DFT results

PBEsol on HSE06 bands with spin–orbit coupling gives half-Heusler TiIrSb a hole mobility at 300 K (mean over directions) of 86.32 cm²/(V s).
PBEsol on HSE06 bands with spin–orbit coupling predicts that BeZn2Te3 (P3m1) has a hole mobility at 300 K (mean over directions) of 252.9 cm²/(V s), a hole mobility at 300 K (in the basal plane) of 319.6 cm²/(V s) and a hole mobility at 300 K (along c) of 119.6 cm²/(V s).
PBEsol on HSE06 bands with spin–orbit coupling gives TaPtGa (F-43m) (-1% uniaxial strain along [110]) a hole mobility at 300 K (mean over directions) of 240.8 cm²/(V s), a hole mobility at 300 K (along the stress) of 224.3 cm²/(V s) and a hole mobility at 300 K (across the stress, on average) of 249.0 cm²/(V s).
PBEsol on HSE06 bands with spin–orbit coupling gives ZrTiPt2Si2 (P-4m2) (-1.5% biaxial strain in the (001) plane) a hole mobility at 300 K (mean over directions) of 138.1 cm²/(V s), a hole mobility at 300 K (in the strained plane, on average) of 150.0 cm²/(V s) and a hole mobility at 300 K (normal to the strained plane) of 114.3 cm²/(V s).
PBEsol on HSE06 bands with spin–orbit coupling gives ordered Sc0.5Al0.5N (#115) a hole mobility at 300 K (mean over directions) of 55.27 cm²/(V s), a hole mobility at 300 K (in the basal plane) of 30.49 cm²/(V s), a hole mobility at 300 K (along c) of 104.8 cm²/(V s), a hole mobility at 300 K (in the strained plane, on average) of 67.66 cm²/(V s) and a hole mobility at 300 K (normal to the strained plane) of 30.49 cm²/(V s).
PBEsol on HSE06 bands with spin–orbit coupling gives LiTiRhGe (F-43m) a hole mobility at 300 K (mean over directions) of 23.82 cm²/(V s).
PBEsol on HSE06 bands with spin–orbit coupling predicts that ZrSiC2 (#156) has a hole mobility at 300 K (mean over directions) of 120.1 cm²/(V s) and a hole mobility at 300 K (in the basal plane) of 177.4 cm²/(V s).
PBEsol on HSE06 bands with spin–orbit coupling predicts that wurtzite BeSe (P63mc) has a hole mobility at 300 K (mean over directions) of 315.5 cm²/(V s), a hole mobility at 300 K (along c) of 166.5 cm²/(V s) and a hole mobility at 300 K (in the strained plane, on average) of 278.2 cm²/(V s).
PBEsol on HSE06 bands with spin–orbit coupling gives wurtzite Si0.5Ge0.5 (under 6 GPa) (remark: doubtful: the k-mesh, or the interpolation on it, may be too coarse) a hole mobility at 300 K (mean over directions) of 6923 cm²/(V s), a hole mobility at 300 K (in the basal plane) of 8903 cm²/(V s) and a hole mobility at 300 K (along c) of 2963 cm²/(V s).
PBEsol on HSE06 bands with spin–orbit coupling predicts that Ti2Pt2SnSi (#160) has a hole mobility at 300 K (mean over directions) of 69.52 cm²/(V s), a hole mobility at 300 K (in the basal plane) of 93.77 cm²/(V s) and a hole mobility at 300 K (along c) of 21.03 cm²/(V s).
PBEsol on HSE06 bands with spin–orbit coupling gives tetragonal PbTiO3 (P4mm) (-2.4% uniaxial strain along [100]) a hole mobility at 300 K (mean over directions) of 57.90 cm²/(V s), a hole mobility at 300 K (along the stress) of 72.88 cm²/(V s) and a hole mobility at 300 K (across the stress, on average) of 50.41 cm²/(V s).
PBEsol on HSE06 bands with spin–orbit coupling gives Ge2Si (P3m1) (-2.25% biaxial strain in the (0001) plane) a hole mobility at 300 K (mean over directions) of 5512 cm²/(V s), a hole mobility at 300 K (in the strained plane, on average) of 7609 cm²/(V s) and a hole mobility at 300 K (normal to the strained plane) of 1319 cm²/(V s).